{"compound": "amorphous SiO2 film surface with an areal OH density of 4.1/nm²", "system": "reaction Mo(CO)6 → Mo(CO)5* + CO at a full inhibitor layer of butylphosphonic acid (bound by BuPO3H2 + OH* → PC4H10O3* + H2O; 3.4 per nm²), less one molecule per cell,, 1.45 nm² supercell, gas pressure 10 Pa", "method": "transition-state theory on optB88-vdW//r²SCAN+rVV10", "remark": "not checked against measurements; from a constrained structure, not a true saddle; one patch of a glass that a learned potential made; the slab has a lower form; with estimated vibrations", "log10 of the net rate per site in s⁻¹, ignoring competing reactions (150 °C)": -16.3, "log10 of the net rate per site in s⁻¹, ignoring competing reactions (250 °C)": -12.1, "log10 of the net rate per site in s⁻¹, ignoring competing reactions (350 °C)": -10.2}
{"compound": "amorphous Si3N4 with surface densities of 4.3 NH2 and 4.3 NH per nm²", "system": "reaction N-H* + MoO2Cl2 → N-MoO2Cl* + HCl at a full inhibitor layer of CF3COOH (bound by CF3COOH + NH2* → C2O2F3* + NH3; 3.4 per nm²), 1.16 nm² supercell, gas pressure 10 Pa", "method": "transition-state theory on rev-vdW-DF2//r²SCAN+rVV10", "remark": "not checked against measurements; its edge-sharing tetrahedra may be unusually reactive; one patch of a glass that a learned potential made; the slab has a lower form; with estimated vibrations", "log10 of the net rate per site in s⁻¹, ignoring competing reactions (250 °C)": -7.8, "log10 of the net rate per site in s⁻¹, ignoring competing reactions (400 °C)": -6.2, "log10 of the net rate per site in s⁻¹, ignoring competing reactions (550 °C)": -5.1}